First-principles data

- Nb4N5(100) surface (I4/m), 3.4 Å film: HISS+SOC theoretical electronic band gap 0.00 eV
- ordered Ba0.5Sr0.5Cl2 (R-3m): MACE-MPA-0 (machine-learned potential) isotropic shear modulus μ (Hill approximation) 11.50 GPa, modulus of elasticity (Hill average) 30.55 GPa, elastic stiffness constant C11 44.32 GPa, elastic stiffness constant C12 21.15 GPa, elastic stiffness constant C13 24.05 GPa, elastic stiffness constant C33 38.80 GPa